First-principles data

defect chalcopyrite ZnAl2Te4 | r2SCAN | formation enthalpy -0.6 eV/atom
Ge1 O16 Sn3 Zn8 (space group Cm) | r2SCAN | formation enthalpy -1.6 eV/atom
SnGe3Se2Te2 (space group R3m) | r2SCAN+rVV10 | formation enthalpy -0.2 eV/atom
Al2 As2 B1 P1 (space group I-4m2) | LDA | formation enthalpy -0.2 eV/atom